PdSb2O6 (space group P-31m) by r2SCAN => distance to the next valence band of its spin 0.00 eV
Rb2Rh(IO3)6 (space group R-3, #148) by r2SCAN => distance to the next valence band of its spin 0.00 eV